Simulation summary

With hybrid DFT (HSE06), we obtain for K3GeSe3 (C2/m) (-3.6% isotropic strain within the (010) plane) a computed min. direct gap of 2.951 eV.

With revPBE0, we obtain for SiSe2 (Ibam) (under 4 GPa) a computed min. direct gap of 3.469 eV.

Calculations on Cd2Zn2S3Se (Amm2) with PBE0-1/3+SOC yield a computed min. direct gap of 3.318 eV.

With TASK, we obtain for GaAl2NP2 (P3m1) (-1% isotropic strain within the (0001) plane) a computed min. direct gap of 1.340 eV.